Simulation summary

Q: What does r2SCAN+rVV10 give for HCOOH adsorbed on Si0.5Ge0.5(100) terminated by OH at every dimer Si and H at every dimer Ge, on alternating sides of the row (coverage 0.82 per nm², intact) (remark: one random arrangement of the alloy)?
A: The deformation energy of the surface is 0.08 eV, the deformation energy of the adsorbate is 0.06 eV, the interaction energy of the deformed adsorbate and surface is -0.96 eV, the nonlocal dispersion term of the adsorption energy is -0.16 eV, the zero-point energy change on adsorption is 0.05 eV and the highest harmonic wavenumber of the adsorbate is 3073 cm-1.

Task: estimate the HSE06 on r2SCAN+rVV10 geometries result for rock salt AlN with Be on 8.33% of the cation sites and Si on 8.33% of the cation sites (stress-free, one quasi-random Al40Be4Si4N48 cell) (remark: this method missed its lab check).
Answer: theoretical band gap (counting any defect levels) 5.24 eV

Task: estimate the DFT-r2SCAN result for a F-on-O substitution complexed with the La vacancy in rhombohedral perovskite LaAlO3 (charge -2) (remark: such values missed their lab check, which had only other elements).
Answer: initial-state Al 2p binding-energy shift from the perfect crystal (mean over 2 atoms 2.4 Å from the defect's centre) 0.10 eV and initial-state La 3d binding-energy shift from the perfect crystal (mean over 2 atoms 3.0 Å from the defect's centre) -0.16 eV

Task: estimate the DFT-r2SCAN result for the 12 O atoms (those within 4 Å of the defect) at an O vacancy (charge +2; the missing O was bonded to 2 Ga and 2 Zn; nearest metals Ga at 2.1 Å, Zn at 2.2 Å, Ga at 2.4 Å, Ga at 3.5 Å and Zn at 3.5 Å) in amorphous gallium-zinc oxide (2:1 Ga:Zn) (remark: not checked against measurements; a learned potential made the glass; includes a lasting rearrangement of the glass; without the cell's charged background, about 0.2 eV higher per unit of positive charge).
Answer: mean initial-state O 1s binding-energy shift (relative to the same atoms without the defect) 0.14 eV